GaAl4AsSb4 [R3m]
functional: r2SCAN
remark: doubtful: the gap is so narrow that the bands may be crossed or inverted
calculated band gap: 0.06 eV

LiNOSi [No. 160]
functional: B1WC
calculated band gap: 5.53 eV